r2SCAN+D3(BJ)-ATM gives the (010) surface plane of ordered Rb0.6Li0.4I (space group Immm) (9.1 Å film) an electron affinity (EA) of 1.58 eV.
r2SCAN meta-GGA predicts that a neutral K vacancy in KIrS2 (space group R-3m) (28-atom cell) has an average outward displacement of the defect's nearest neighbors of -0.009 Å and a displacement d_max of the most displaced host atom of 0.120 Å.
HSE06 hybrid DFT predicts that the (001) surface plane of As2 Cd1 (space group P21/c) (8.2 Å film) has a calculated band gap of 1.05 eV. In experiments on bulk As2 Cd1 (tetragonal, I4122), the band gap is 1.0 eV.
HSE06 hybrid DFT gives substitutional Au on the Pt site (Au_Pt) (next to 3 Al and 5 Ru) in Al4 Ni1 Pt4 Ru3 (space group Cm) (1 in 12) (remark: doubtful: it includes the strain energy of another functional's geometry) a substitution energy of 0.93 eV.
r2SCAN meta-GGA predicts that the (11-20) surface of Zr4AlC2Sb (space group P-6m2) (6.7 Å film) has a workfunction of 3.34 eV.
DFT (PBEsol) predicts that Ag6 O8 S1 Sn1 (space group I41/amd) has a reflectance R at λ = 589 nm of 26.35 %, an index of refraction at 589 nm of 2.792, an optical constant k at λ = 589 nm of 0.886, an index of refraction at 193 nm of 1.857 and an optical constant k at λ = 193 nm of 0.847.
optB88-vdW predicts that the (010) surface plane of Pd1 Se2 (space group Pa-3) (15.0 Å film) (remark: doubtful: it includes the strain energy of another functional's geometry) has a specific surface energy of 0.32 J m-2.
r2SCAN meta-GGA gives ordered HgSn2Te0.5S0.5Se2 (space group Cmmm) a volume per atom of 26.4 Å³/atom.